Q: What does r²SCAN give for Pb (lead) (P6$_3$/mmc, #194)?
A: The B$_0$ is 44 GPa.
Experimentally, Pb (Fm-3m) has a bulk modulus of 46 GPa (293 K).